orthorhombic BaMg5Al2 (Immm), zinc incorporated on the aluminum sublattice (ZnAl), 1 of 16 replaced by DFT (r2SCAN) => density of states within about 0.4 eV of the Fermi level 0.402 states/eV per atom
cubic BaPdSn (P2_13), neutral interstitial hydrogen atom (H_i), supercell of 24 atoms by r²SCAN+SOC => density of states within about 0.4 eV of the Fermi level 0.383 states/eV per atom
tetragonal RhPt2CuAl8 (P422), gallium incorporated on the aluminum sublattice (GaAl), 1 of 16 replaced by DFT (PBEsol) => density of states within about 0.4 eV of the Fermi level 0.406 states/eV per atom
monoclinic Zn2PSb2As (Cc) by SG4 => density of states within about 0.4 eV of the Fermi level 0.189 states/eV per atom
tetragonal LuB2C2 (P4/mbm), nitrogen incorporated on the carbon sublattice (NC), 25% N doping by SCAN => density of states within about 0.4 eV of the Fermi level 0.166 states/eV per atom
U2ReAl3 (P63/mmc) by rVV10 => density of states within about 0.4 eV of the Fermi level 1.547 states/eV per atom, spin polarisation near the Fermi level 54.11 %, largest spin moment on one atom 1.968 μB
tetragonal Fe3Pt2Pd2Ni3 (P4mm), silver incorporated on the platinum sublattice (AgPt) (next to 8 Ni and 4 Pt), 12.5% Ag doping by DFT (PBEsol) => density of states within about 0.4 eV of the Fermi level 1.043 states/eV per atom, spin polarisation near the Fermi level -46.10 %, net spin moment of the cell 46.14 μB, largest spin moment on one atom 2.972 μB
NpAs2 (P4/nmm) by hybrid DFT (HSE06) => density of states within about 0.4 eV of the Fermi level 0.321 states/eV per atom, spin polarisation near the Fermi level 10.25 %, largest spin moment on one atom 2.955 μB; vs expt.: ordered moment = 1.45 μB (single crystal, for Np, ferromagnetic phase below 18 K, moments along c, neutron diffraction)
trigonal Co2AlSi2 (P-3m1), germanium incorporated on the aluminum sublattice (GeAl), 1 of 9 replaced by WC => density of states within about 0.4 eV of the Fermi level 0.313 states/eV per atom
trigonal Sr3CaAl8 (P3m1), lead incorporated on the aluminum sublattice (PbAl) (site 1 of 4), 1 of 24 replaced by WC => density of states within about 0.4 eV of the Fermi level 0.503 states/eV per atom
hexagonal Sc3Hf3MnSe2 (P-62m) by rVV10 => density of states within about 0.4 eV of the Fermi level 1.010 states/eV per atom, highest zone-centre vibration of the computed cell 227.1 cm⁻¹
HfNb2B4 (Immm), C substituting for B (9-fold site), 1 in 20 by DFT (r2SCAN) => density of states within about 0.4 eV of the Fermi level 0.190 states/eV per atom
orthorhombic ScCu2Si (Cmcm), neutral silicon-site vacancy (VSi), supercell of 32 atoms by DFT (PBEsol) => density of states within about 0.4 eV of the Fermi level 0.448 states/eV per atom
tetragonal WMo5Al2 (P-4m2) by DFT-LDA => density of states within about 0.4 eV of the Fermi level 0.441 states/eV per atom
cubic TaMn2Si (Fm-3m), neutral tantalum-site vacancy (VTa), supercell of 32 atoms by DFT (r2SCAN) => density of states within about 0.4 eV of the Fermi level 0.369 states/eV per atom, spin polarisation near the Fermi level -56.19 %, net spin moment of the cell 13 μB, largest spin moment on one atom 2.034 μB
orthorhombic RhPt2B (Pmmn), neutral rhodium-site vacancy (VRh), supercell of 32 atoms by DFT (PBEsol) => density of states within about 0.4 eV of the Fermi level 0.685 states/eV per atom
Ta2NbB6 (P-31m) by rMS-RPBEl => density of states within about 0.4 eV of the Fermi level 0.317 states/eV per atom
tetragonal Mn2Pt9Sn (P4/mmm), neutral platinum-site vacancy (VPt) (site 4 of 4), supercell of 24 atoms by r²SCAN-L => density of states within about 0.4 eV of the Fermi level 0.683 states/eV per atom, spin polarisation near the Fermi level 17.57 %, net spin moment of the cell 17.62 μB, largest spin moment on one atom 3.965 μB
orthorhombic LiY (Cmmm) by DFT (r2SCAN) => density of states within about 0.4 eV of the Fermi level 1.126 states/eV per atom
bct In by rSCAN => density of states within about 0.4 eV of the Fermi level 0.479 states/eV per atom
PtAg3 (P-6m2), Ni substituting for Pt, 1 in 9 by hybrid DFT (HSE06) => density of states within about 0.4 eV of the Fermi level 0.291 states/eV per atom
monoclinic Zr2PtNiGe4 (Pm), neutral nickel antisite on the germanium site (NiGe) (next to 3 Ge, 2 Ni, 1 Pt and 3 Zr), supercell of 32 atoms by hybrid DFT (HSE06) => density of states within about 0.4 eV of the Fermi level 0.329 states/eV per atom
Ba3Ca (P4/mmm), neutral Ne interstitial, 32-atom cell by DFT (PBEsol) => density of states within about 0.4 eV of the Fermi level 1.467 states/eV per atom
monoclinic SnPt2STe5 (Cm) by HSE03 => density of states within about 0.4 eV of the Fermi level 0.218 states/eV per atom
orthorhombic La2Pt3InGa4 (C222), cadmium incorporated on the gallium sublattice (CdGa) (site 1 of 3), 1 of 12 replaced by rMS-RPBEl => density of states within about 0.4 eV of the Fermi level 0.564 states/eV per atom
1T-SiTe2, cadmium incorporated on the silicon sublattice (CdSi), 1 of 9 replaced by rVV10 (remark: doubtful) => density of states within about 0.4 eV of the Fermi level 0.529 states/eV per atom
monoclinic HfTiV3Mo2 (C2/m) by r²SCAN+SOC => density of states within about 0.4 eV of the Fermi level 1.271 states/eV per atom
MnFe2Pt2Ni5 (P4/mmm) by DFT (r2SCAN) => density of states within about 0.4 eV of the Fermi level 0.912 states/eV per atom, spin polarisation near the Fermi level -50.45 %, largest spin moment on one atom 3.640 μB
rhombohedral CoNi2Sn4 (R-3m), aluminum incorporated on the nickel sublattice (AlNi), 25% Al doping by DFT (r2SCAN) => density of states within about 0.4 eV of the Fermi level 0.514 states/eV per atom
tetragonal ZnGeAs2 (P-4m2), tin incorporated on the germanium sublattice (SnGe), 1 of 8 replaced by hybrid DFT (HSE06) => density of states within about 0.4 eV of the Fermi level 0.024 states/eV per atom
LaCoIr (Imma) by hybrid DFT (HSE06) => density of states within about 0.4 eV of the Fermi level 0.552 states/eV per atom
tetragonal La4Sb3Bi (I4/mmm), tellurium incorporated on the antimony sublattice (TeSb) (site 2 of 2), 1 of 12 replaced by DFT (r2SCAN) => density of states within about 0.4 eV of the Fermi level 0.164 states/eV per atom